Simulation summary

With optB88-vdW, we obtain for LaAu (space group Pm-3m) a density of states within about 0.2 eV of the Fermi level of 0.923 states/eV per atom, a mean Fermi velocity of 5.673 10⁵ m/s and an energy relative to the Pnma structure of 73.92 meV/atom.

Calculations on indium copper oxide (InCuO) (space group Cmme) with PBEsol+D3 yield a density of states within about 0.2 eV of the Fermi level of 0.110 states/eV per atom.

With TPSS, we obtain for the V-Pd-Pt compound V₃Pd₂Pt (space group P4/mmm) (+2.4% uniaxial strain along [110], other dimensions held) a density of states within about 0.2 eV of the Fermi level of 0.917 states/eV per atom.

With r²SCAN, we obtain for WNi8 (space group I4/mmm) (+1.2% uniaxial strain along [100]) a density of states within about 0.2 eV of the Fermi level of 1.173 states/eV per atom, an energy relative to the unstrained cell of 1.295 meV/atom and a uniaxial stress, positive in tension of 3.020 GPa.

Calculations on the Y-Pt-Mn compound YPtMn (space group Pmma) (on the lattice of YNiMn) with PBEsol+SOC yield a density of states within about 0.2 eV of the Fermi level of 0.748 states/eV per atom.

Calculations on the Pt-Ag-Au compound Pt₆AgAu (space group P4/mmm) (+3% biaxial strain in the (001) plane) with GGA-PBEsol yield a density of states within about 0.2 eV of the Fermi level of 0.938 states/eV per atom and a mean in-plane stress, positive in tension of 5.005 GPa.

Calculations on magnesium cobalt bismuth oxide (MgCo₂BiO₆) (space group R3) (at 4 GPa) with r²SCAN yield a density of states within about 0.2 eV of the Fermi level of 0.373 states/eV per atom.

Calculations on gold indium phosphide (AuIn₄P₂) (space group C2/m) with HSE (remark: doubtful: it relaxed to a cell whose proportions differ from the given one's by over 8%) yield a density of states within about 0.2 eV of the Fermi level of 0.203 states/eV per atom.